Simulation summary

We ran CCSD(T)//ωB97X-D3(BJ) on the gas-phase ion-pair formation e⁻ + Bi(OMe)2 → Bi(OMe)⁻ + OCH3⁺ (rearranged) + e⁻ (remark: not checked against measurements) and found that its thermochemical threshold at 0 K is 8.11 eV.